When Sr₂Nb₅O₉ (P4/mmm) is calculated with r2SCAN, the shear modulus is 109 GPa and the tensile modulus is 277 GPa.
We ran r2SCAN on Ba₆Ca₇H₂₆ (P-1) (no spin) and found that its density ρ is 3.12 g cm⁻³ and its cohesive energy Ec is 2.85 eV atom⁻¹.
When Cu2Al2Se3S (C2) is calculated with r²SCAN+rVV10, the bulk modulus K is 79 GPa.
When ZnGaAsS (R3m) is calculated with r²SCAN+rVV10, the density ρ is 4.78 g cm⁻³, the decomposition energy (negative if stable) is 41 meV/atom and the cohesive energy Ec is 3.38 eV atom⁻¹.
When strontium metaborate (Pbcn) is calculated with r2SCAN, the total magnetic moment per atom is 0.00 Bohr magnetons per atom.
When Li₃V₅O₈ (R-3m) is calculated with r2SCAN, the total magnetic moment per atom is 0.10 Bohr magnetons per atom.
When Cu2CoTeO6 (I212121) is calculated with r²SCAN+U, the maximum magnetic moment on an individual atom is 2.59 μB, the spontaneous magnetization is 0.00 T and the FM stabilisation energy against the most favourable competing order is -8.6 meV per magnetic atom.
We ran r2SCAN on the (110) surface of neodymium zirconate (Fd-3m) and found that its surface energy per unit area is 1.24 J/m².
We ran r2SCAN on Sc2MoO6 (P42/mnm) and found that its mean discharge potential against lithium with a lower cut-off of 0.05 V is 1.65 V, its gravimetric Li capacity (0.05 V lower cut-off) is 571 mAh/g and its relative volume change upon reaction with lithium down to 0.05 V is 37 %.
We ran r2SCAN on the (20-21) surface of NbFeB (P-62m) and found that its surface energy per unit area is 3.16 J/m².
We ran r2SCAN on TiVN (P4/nmm) and found that its density ρ is 5.69 g cm⁻³, its decomposition energy (negative if stable) is -23 meV/atom, its cohesive energy Ec is 6.06 eV atom⁻¹ and its total density of states (TDOS) at EF is 0.43 per eV per atom.
When AgCuZnGeTe₄ (I-4) is calculated with r2SCAN, the volume per atom is 28.8 Å3/atom.